First-principles data

- ZrCu2Sr2Se5 in C2/m: SevenNet-l3i5 (machine-learned potential) Voigt–Reuss–Hill shear modulus 20.13 GPa, Young's modulus (Voigt–Reuss–Hill average) 52.86 GPa, VRH Poisson's ratio 0.313, longitudinal acoustic velocity (polycrystalline average) 3.673 km s⁻¹, transverse sound velocity vt of the polycrystalline aggregate 1.917 km s⁻¹, Debye temperature from elastic constants 221.7 K